Calculated properties

| crystal | symmetry | case | functional | remark | result |
|---|---|---|---|---|---|
| YScPd | Pnma, No. 62 | (001) slab, 4.2 Å thick | MS1 | doubtful: it includes the strain energy of another functional's geometry | surface energy 1.03 J/m² |
| Ag4ZnIn2 | C2/m, No. 12 | - | BEEF-vdW | - | volume 20.9 Å³ per atom |